First-principles data

Formula  Space group  Case  Theory  Remark  Result
orthorhombic Al$_{4}$NP$_{3}$  Amm2, #38  -  DFT-PBEsol  -  maximum first-shell bond length around nitrogen 2.112 angstrom
tetragonal Cu-Ag-Zn compound Cu$_{2}$Ag$_{2}$Zn  I4/mmm, #139  keeping the Pd$_{2}$Ag$_{2}$Zn lattice  WC  -  calculated energy band gap 0.00 eV
KAg2YCl6  R-3  -  DFT-PBEsol  -  V/N 28.9 Å^3/atom
monoclinic In$_{2}$Ga$_{2}$Se$_{3}$Te  Cm, #8  -  optB86b-vdW  doubtful: it includes the strain energy of another functional's geometry  formation enthalpy -0.44 eV per atom
monoclinic tungsten(VI) oxide  P2$_{1}$/c, #14  under uniaxial strain of +3% in the [010] direction  DFT-PBEsol  doubtful: the cells may differ in a second way, such as a distortion that only some of them made, so their differences needn't come from the stated change  ΔE vs. the undeformed cell 0.960 meV atom⁻¹; σ (uniaxial, tension positive) 1.559 GPa
tetragonal Y-Ti-Hf-Ir compound YTiHfIr$_{2}$  I$\bar{4}$m2, #119  -  DFT-r2SCAN  -  V/N 20.5 Å^3/atom
tetragonal rubidium gold carbide (RbAuC$_{2}$)  P4/mmm, #123  -  DFT-HSE06  -  calculated energy band gap 3.11 eV
orthorhombic MgCdZn$_{4}$Se$_{2}$Te$_{4}$  C222, #21  shear strain of +3.6% between the [100] and [010] directions  DD-RSH-CAM  -  calculated energy band gap 2.35 eV
tetragonal Sr-Pb-Bi compound SrPb$_{2}$Bi  P4/mmm, #123  -0.8% equibiaxial strain in (110)  DFT-PBEsol  without LO-TO splitting  highest phonon wavenumber at q = 0 (without LO–TO splitting) 130 cm⁻¹
rhombohedral barium orthovanadate  R$\bar{3}$m, #166  +1.5% uniaxial deformation along [1$\bar{1}$00], cell otherwise fixed  DFT-r2SCAN  -  min. optical phonon freq. at Γ (imag. as negative) 37.96 cm⁻¹; ⟨ε$_{∞}$⟩ 3.649; orientationally averaged refractive index in the long-wavelength limit 1.910
cubic platinum pernitride  Pa$\bar{3}$, #205  under uniaxial strain of -1.5% in the [001] direction  MACE-MPA-0 (machine-learned potential)  -  ΔE vs. the undeformed cell 3.100 meV atom⁻¹; σ (uniaxial, tension positive) -6.905 GPa
La2YScO6  P-6m2  -  revPBE0+SOC  -  calculated energy band gap 3.83 eV
monoclinic silver tetrachloroaurate  C2/c, #15  -  r²SCAN+D3(BJ)-ATM+SOC  -  calculated energy band gap 0.83 eV
tetragonal Na$_{2}$GeMoN$_{4}$  I$\bar{4}$, #82  -  PET-OMat-S+D3(BJ) (machine-learned potential)  -  V/N 14.0 Å^3/atom
HfCrN  P4/nmm  -  PET-OMat-S (machine-learned potential)  -  formation enthalpy -1.15 eV per atom
monoclinic silicon dioxide  C2, #5  under uniaxial strain of +1.5% in the [100] direction  Tersoff (force field)  -  ΔE vs. the undeformed cell 0.985 meV atom⁻¹; σ (uniaxial, tension positive) 1.132 GPa